{"compound": "Ba3ZrTi2O9", "space_group": "Cmmm", "system": "+1.6% uniaxial strain along [100], other dimensions held", "method": "PW91", "remark": "doubtful", "hole effective mass mh* harmonically averaged over directions [mₑ]": 1.334}